With DFT-LDA, we obtain for tetragonal PtTiO4 (space group I4_1md, #109) a calculated smallest direct gap of 0.569 eV.